With HSE06 + Boltzmann transport with a constant mean free path, we obtain for BaMgSi (barium magnesium silicide) (P4/nmm, No. 129) (r2SCAN-optimized geometry) (remark: the same calculation in r2SCAN missed its lab check; its Fermi surface is small, so slight doping could change this greatly; the mean Hall coefficient's sign depends on the scattering that is assumed; so anisotropic that a polycrystal's value can lie far from the mean) an ordinary low-field Hall coefficient R_H for B ∥ a at 295 K (negative for electrons) of 3.94 ×10⁻¹⁰ m³/C, an ordinary weak-field Hall coefficient at 295 K with the field along the c axis (negative for electron-like carriers) of 22.4 ×10⁻¹⁰ m³/C and an ordinary ⟨R_H⟩ (295 K, B → 0, orientation average) of 10.1 ×10⁻¹⁰ m³/C.

Calculations on Mn_Mo at the (110) stacking fault in molybdenum disilicide (I4/mmm, No. 139) (R = 1/4[1-11]) with RPBE on r2SCAN geometries (remark: not checked against measurements; the guest's magnetic state differs between sites) yield a ΔE_seg (site adjacent to the fault plane, nearest position, negative = segregation favored) of -0.178 eV.

Calculations on the reaction HfI4 → HfI3* + I* at a full inhibitor layer of acetic acid (bound by AcOH → C2H3O2* + ½ H2; 6.7 per nm²), less one molecule per cell, on clean (111) facet of Cu (1.48 nm² slab cell, gas phase at 10 Pa) with transition-state theory on optB88-vdW//r2SCAN+rVV10 (remark: not checked against measurements; from a constrained structure, not a true saddle; the inhibitors move aside, over an unknown barrier; the top may be a constrained point on the way into the layer; with estimated vibrations) yield an Arrhenius activation energy E_a with the adsorbed state as initial state, T = 250 °C of 0.88 eV, a log10 k_fwd (k_fwd in s⁻¹, adsorbed reactant) at 250 °C of 5.6, a common logarithm of the rate coefficient for the reverse process (per second) at 250 °C of -11.5 and a log10 of the fraction of impinging molecules that react at 250 °C of -5.1.

With rev-vdW-DF2, we obtain for SiHBr2 on Si-terminated tetragonal WSi2(112) (remark: this method missed its lab check; some starts fell apart, so it may be short-lived) a formation energy relative to HBr(g), SiH4(g) and H2(g) of -2.70 eV.

Calculations on the gas-phase reaction Hf(CH3O)3Cp + Si(OH)(CH3)(OSiH3)2 → Hf(OSi(CH3)(OSiH3)2)(CH3O)3 + CpH (second reactant: a molecular model of a silanol beside a methyl; surface modeled: a low-k organosilicate) with ωB97X-D3(BJ) yield a Δ_rS(298 K, 1 bar) of -34.1 J/(mol K) and a ΔZPVE from reactants to products of 1.4 kJ/mol.

Calculations on an O atom (neighbours Zn at 1.95 Å (which has 4 O), Zn at 1.97 Å (5 O), In at 2.29 Å (6 O), In at 2.52 Å (5 O)) in amorphous InGaZnO_x (In/Ga/Zn molar ratio 4/2/3) (pristine, quenched model 4, 1 eV broadening, energies calibrated against the measured ZnO peak) with LAK with a full core hole on r2SCAN geometries (remark: such values missed their lab check; a learned potential made the glass) yield a X-ray absorption onset E_onset at the O K edge (0.25 Mb criterion) of 531.32 eV, a center of mass of the O K-edge XAS spectrum between 528 and 548 eV of 538.05 eV, a photon energy of the 1st of 2 absorption maxima at the oxygen K edge of 533.7 eV and a photon energy of O K-edge absorption peak 2 of 2 of 535.8 eV.

Calculations on Ni in an interstitial position in 4H-silicon carbide (4H polytype, charge +2, spin 1, about C3v symmetry, nucleus: C with 4 Si at 1.91 to 1.98 Å and 1 Ni at 2.09 Å, 2.09 Å from the atom with the most spin, mean of 3 alike) with HSE06 yield a smallest-magnitude principal value of the ¹³C hyperfine tensor of 13.6 MHz, a middle principal component of the carbon-13 HFC tensor (ordered by magnitude) of 13.8 MHz, a ¹³C hyperfine principal value A_zz (largest in magnitude) of 25.3 MHz and a core polarisation term of the ¹³C isotropic HFCC of -2.36 MHz.

With r2SCAN+rVV10, we obtain for the reaction SiH2Cl* → SiH2* + Cl* (decomposition of an adsorbed fragment; the group's Cl moves to a surface Si atom that is three or more bonds from its site, and its Si atom bonds to a surface Si atom that is two bonds from its site) at the two atoms of one dimer (Si-SiH2Cl and Si-Cl) on otherwise clean Si(001)-2×1 (2.36 nm² cell) a TS distance between the Cl and Si atoms that become bonded of 2.30 Å, a transition-state interatomic distance of the Si–Si bond made in the reaction of 3.08 Å, a R(Si-Cl) in the transition-state geometry, bond broken of 2.49 Å and a lower limit of the transition-state imaginary frequency of 175 cm-1.

With B3LYP-D4/C-PCM, we obtain for the aqueous cleavage of the Zn-O bond of Zn(OH)(H2O)2-OZn(OH)(H2O)2 (a cluster model of an oxide of In, Ga, Zn or Sn, such as IGZO or ITO) by HF with H3O⁺ (via initial addition of the incoming ligand to the metal, 1 M etchant as a preformed complex, 3 added explicit waters) (remark: this method missed its lab check; the metal has fewer neighbors than in many solids, so may react far more easily than its film; the metal may hold too few waters; ωB97M-V's barriers on metals are below measured ones; forms with a further bridge, which can be much lower, were left out) a Gibbs free energy increase at 25 °C between the two points that define the ωB97M-V barrier of 31.0 kJ/mol.

With harmonic transition-state theory on optB88-vdW//rev-vdW-DF2, we obtain for the splitting of surface-bound HCl into adsorbed chlorine and hydrogen atoms on Al/Ni-terminated NiAl(110) (remark: the same calculation in rev-vdW-DF2 missed its lab check on barriers) a log10 of the forward rate constant in s⁻¹ at 200 °C of 11.2, a log10 of the forward rate constant in s⁻¹ at 300 °C of 11.4, a log10 of the forward rate constant in s⁻¹ at 400 °C of 11.6, a log10 of the site-normalized backward rate constant in s⁻¹ at unit coverages, 300 °C of 3.4 and a base-10 logarithm of the reactive sticking coefficient at 300 °C of -0.4.

With HSE06 ΔSCF on r2SCAN+rVV10 geometries, we obtain for a Si atom (in ClH2Si; bonded to 2 H and Cl, and to O of the surface) of reacted SiH2Cl2 (split into ClH2Si (on O and Zn) and Cl (on Ga)) on InGaZnO4 (amorphous, bare surface) (adsorption density 0.86 nm⁻²) (remark: its lab check passed, but had no case like this; one small patch, and a learned potential made the glass; other products may be lower) a Si 2p3/2 BE (vs. E_vac of the adsorbate-free surface, one-point calibration to experiment) of 108.18 eV.

With r2SCAN+rVV10, we obtain for the reaction Mo(PhEt)(PhEt·H)* + H2 → Mo(PhEt·H)(H2)* + PhEt (with the co-reactant's H-H bond parted) on amorphous SiO2 with 4.1 OH per nm², carrying the product of O-H* + Mo(PhEt)2 → O-Mo(PhEt)(PhEt·H)* (1.45 nm² of surface per supercell) (remark: not checked against measurements; a lower path may exist; one patch of a glass that a learned potential made; the precursor's own reaction is doubtful; the slab has a lower form) an E_TS − E_IS, with the adsorbed state as initial state (IS) of 1.07 eV and an E_TS relative to the separated reactants of 0.99 eV.

With r2SCAN, we obtain for a single Mo impurity atom in a borosilicate glass of composition four B to 15 Si (for q = +1, averaged over cells with only the lowest-energy site of each counted) (remark: this method missed its lab check; the glass is a bond-switching model) a separation of the molybdenum atom from its closest neighbor of 2.22 Å.

With transition-state theory on rev-vdW-DF2//r2SCAN+rVV10 (no better than guessing on published processes), we obtain for the initial uptake of MoF6 after the inhibitor 3-hexyne (100 Pa; a full layer wherever it stays) on pristine W(110) compared with an amorphous Si3N4 surface carrying 4.3 NH2 and 4.3 NH groups per nm² (p_precursor = 10 Pa) (remark: this method missed its lab check on sticking probabilities; first steps on ideal surfaces, not a film's selectivity; one patch of a glass that a learned potential made; the limits are for a further step that takes 1 s or no time; the slab has a lower form; this approach missed its lab check on selectivity; uptake on W(110) is rough) a lower bound on the base-10 logarithm of the uptake rate on W(110) relative to Si3N4 at 250 °C of -5.5, a lower bound on the base-10 logarithm of the uptake rate on W(110) relative to Si3N4 at 400 °C of -6.8, a lower bound on the base-10 logarithm of the uptake rate on W(110) relative to Si3N4 at 550 °C of -7.6, an upper limit of log10 of the uptake rate on W(110) over that on Si3N4 at 250 °C of 1.1, an upper limit of log10 of the uptake rate on W(110) over that on Si3N4 at 400 °C of 1.2 and an upper limit of log10 of the uptake rate on W(110) over that on Si3N4 at 550 °C of 1.4.

With r2SCAN-D4//ωB97X-D3(BJ), we obtain for the gas-phase dissociation BCl3(thf) → BCl3 + THF (thf: tetrahydrofuran) (remark: not checked against measurements) a BDE(0 K) of 0.69 eV.

Calculations on the formation of H2 and Ge(OH)(SiH3)3 from H2O and GeH(SiH3)3 in aqueous solution (non-ionized species at 1 mol·L⁻¹ in pure water, solvent not modeled explicitly) with PBE0-D3(BJ)/SMD//B3LYP-D4 (remark: checked against only a few measurements) yield a G(products) − G(reactants) at 25 °C of 22.4 kJ/mol.

Calculations on the reaction Si-Si + H2O → Si-OH + H-Si of one molecule with one Si-Si bond in hydrogenated a-SiC containing 42 atom % H (Si40C44H60 supercell) (at one 2.49 Å bond picked for a low product, with the attacked Si bonded to 1 H, 2 C and 1 Si, and the leaving Si to 3 C and 1 Si at angles of 98°, 107° and 135° to the bond) with r2SCAN+rVV10 (remark: not checked against measurements; the glass is a bond-switching model) yield a pre-reactive complex energy relative to the separated reactants (free molecule and empty glass) of -0.29 eV.

Calculations on the isolated neutral I–Ir diatomic system (lowest-energy electronic solution found, head-on encounter, energy as E_CM) with scalar-relativistic CCSD(T) (remark: not checked against measurements) yield a turning-point distance for a collision energy of 300 eV of 1.021 Å, a turning-point distance for a collision energy of 1000 eV of 0.765 Å and a turning-point distance for a collision energy of 3000 eV of 0.564 Å.

With ωB97M-V//ωB97X-D3(BJ), we obtain for the reactant complex of the gas-phase abstraction AlH(CH3)2 + OH → AlH(CH2)(CH3) + H2O (doublet) (remark: not checked against measurements) a H_rel (298 K, separated reactants as zero) of -218.3 kJ/mol.

Calculations on wurtzite GaN with Si on 12.5% of the cation sites and compensating vacancies on 4.17% of the cation sites (stress-free, one quasi-random Ga40Si6N48 cell, lowest unconstrained path found for polarization reversal in 48 formula units) with LDA (remark: not checked against measurements) yield a ferroelectric switching barrier of 99.1 meV per formula unit.

Calculations on the reaction Mo(cht)(CO)3 → C10H7MoO3* + H* (by C-H scission; Mo(cht)(CO)3 = tricarbonyl(cycloheptatriene)molybdenum) at a full inhibitor layer of acetic acid (bound by AcOH → C2H3O2* + ½ H2; 7.4 per nm²), less one molecule per cell, on clean (110) facet of W (1.48 nm² of surface per supercell) with r2SCAN+rVV10 yield a QTAIM charge of the reacting C atom at the transition state of -0.07 e and a QTAIM charge of the reacting H atom at the transition state of -0.15 e.

Calculations on the gas-phase dissociative electron attachment e⁻ + LaFCl2 → LaCl2 + F⁻ with B2GP-PLYP-D3(BJ)//ωB97X-D3(BJ) (remark: not checked against measurements) yield a thermochemical onset at 0 K of 3.31 eV.

Calculations on an O atom (bonded to 2 In and 1 Ga at 1.83 to 2.25 Å) in a-InGaO (In:Ga = 1:1) (defect-free, melt-quenched sample 3) with HSE06 on r2SCAN geometries (remark: such values missed their lab check; a learned potential made the glass) yield a ¹⁷O quadrupole coupling constant (C_Q) of 4.98 MHz.

Calculations on the gas-phase dissociative ionization e⁻ + MoCp2F2 → MoCp2F⁺ + F + 2 e⁻ with ωB97M-V//ωB97X-D3(BJ) (remark: not checked against measurements) yield a thermochemical onset at 0 K of 9.98 eV.

Calculations on H2 adsorbed on a full inhibitor layer of benzotriazole (bound by benzotriazole + OH* → C6H4N3* + H2O; 3.6 per nm²) on amorphous Al2O3 with 7.2 OH/nm² (1.11 nm² of surface per supercell) with optB88-vdW//r2SCAN+rVV10 (remark: r2SCAN+rVV10 missed its lab check on layers' densities and losses; includes a surface proton's move; one patch of a glass that a learned potential made; the slab has a lower form) yield an energy of molecular adsorption, with negative values meaning bound of -0.19 eV.

With harmonic transition-state theory on RPBE//rev-vdW-DF2, we obtain for the reaction CoO(iPr-amd)* → CoO* + iPr-amd* on Co(0001) (iPr-amd: N,N'-diisopropylacetamidinate) a log10 of the forward rate constant in s⁻¹ at 200 °C of 1.4, a log10 of the forward rate constant in s⁻¹ at 300 °C of 3.4, a log10 of the forward rate constant in s⁻¹ at 400 °C of 4.8 and a log10 of the site-normalized backward rate constant in s⁻¹ at unit coverages, 300 °C of 7.8.

Calculations on a parallel bilayer of MoSi2N4 sliding from AbBcBbA BcCaCcB to AbBcBbA CaAbAaC stacking (bottom-up stacking notation, uppercase anions) with r2SCAN+rVV10 (remark: not checked against measurements) yield a 2D elastic coefficient C11 for an individual layer of 579.1 N/m and a 2D elastic coefficient C12 for an individual layer of 167.3 N/m.

Calculations on the RuHCl2 + Cl channel of gas-phase RuHCl3 dissociation with ωB97M-V//ωB97X-D3(BJ) (remark: not checked against measurements; a ground state's spin is unsure) yield a BDE(0 K) of 2.38 eV.

Calculations on gaseous Ta(NtBu)(NEt2)2 (name: (tert-butylimido)bis(diethylamido)tantalum) with ωB97M-V without VV10//ωB97X-D3(BJ) yield a permanent dipole moment (PDM) of 2.72 D.

With rev-vdW-DF2, we obtain for SiHCl2(ads) on (Co,Si)-terminated CoSi(100) with preadsorbed Co (20.5 nm⁻²) (slab area 1.17 × 10⁻¹⁴ cm² per cell) (remark: an adsorbed state may be short-lived) an adsorbate net charge from Bader charge analysis of -0.18 e, an adsorbate-induced work function change of -0.08 eV and a highest harmonic vibrational frequency of the adsorbate of 1476 cm-1.

With r2SCAN + harmonic transition-state theory, we obtain for H diffusing interstitially in Ti2AlN (titanium aluminum nitride) (P6_3/mmc, No. 194) (quantum tunneling not included, direction of highest diffusivity, lying in the (001) plane, H2 pressure of 1 bar, extrapolated from the dilute limit neglecting compound formation) (remark: not checked against measurements) a log10 permeability in atoms/(m·s) at 100 °C of 12.5, a log10 permeability in atoms/(m·s) at 400 °C of 15.4 and a log10 permeability in atoms/(m·s) at 800 °C of 16.7.

With r2SCAN, we obtain for a Zn atom (neighbours O at 1.92, 1.97, 1.99 and 2.02 Å; nearest metal Zn at 2.71 Å; 2.52 Å from the defect) at interstitial H (charge +1; as a hydroxyl; nearest metals Zn at 2.4 Å, Zn at 2.4 Å, Zn at 2.4 Å, Zn at 2.5 Å and Zn at 2.5 Å) in a-InZnO (In:Zn = 1:5) (remark: such values missed their lab check; a learned potential made the glass) a zinc-67 quadrupolar coupling C_Q of -16.9 MHz and a quadrupolar asymmetry parameter η_Q of 0.56.